First-principles data

compound & system & theory & remark & nuclear quadrupole coupling constant C_Q of ⁷¹Ga [MHz] \\
\hline
amorphous InGaZnO4 (cooled at 270 K/ps) & Ga atom (bonded to 4 O; 3.03 Å from the defect) at interstitial H (charge +1; as a hydroxyl; nearest metals Ga at 2.3 Å, In at 2.5 Å, Ga at 2.5 Å, Zn at 2.6 Å and Ga at 2.7 Å) & LAK on r2SCAN geometries & such values missed their lab check; a learned potential made the glass & -25.5 \\